First-principles data

We ran r²SCAN+rVV10 on Ba₂Mg₂As₂O in P6₃/mmc and found that its rms displacement at 298 K (O, c) is 0.081 Å and its rms displacement at 298 K (O, perpendicular to c) is 0.099 Å.
We ran r²SCAN+U+rVV10 on CsTl₂MnCl₅ in I4/mcm and found that its rms displacement at 298 K (Cs, c) is 0.186 Å, its rms displacement at 298 K (Cs, perpendicular to c) is 0.147 Å, its rms displacement at 298 K (Tl, c) is 0.160 Å, its rms displacement at 298 K (Tl, perpendicular to c) is 0.202 Å, its rms displacement at 298 K (Mn, c) is 0.129 Å and its rms displacement at 298 K (Mn, perpendicular to c) is 0.156 Å.